[PBEsol] SSeTi2 in P-3m1, 4/4 SL: DOS within ~0.4 eV of EF = 0.599 states/eV per atom
[PBEsol] Pb3Se2SnTe2 in Cm: median of the energy distribution of optical transitions = 1.913 eV
[PBEsol] O4SnTi in Pca21, 2/2 SL: volume = 11 Å³ per atom
[MACE-MPA-0 (machine-learned potential)] L10 PtV: heat of formation = -0.6 eV/atom